DFT results

Formula  Space group  System  Functional  r2SCAN BTE lattice thermal conductivity along c at 80 K [W/(m K)]
B1 Li1 O2  Pna2_1  temperature: 80  r²SCAN  754.29